First-principles data

Compound	System	Method	Remark	NQCC C_Q for Ga-71 [MHz]
amorphous In-Ga-Zn oxide (In:Ga:Zn = 1:4:1)	Ga atom (bonded to 5 O at 1.89 to 2.00 Å), defect-free, quenched sample 2	LAK on r2SCAN geometries	such values missed their lab check; a learned potential made the glass	11.5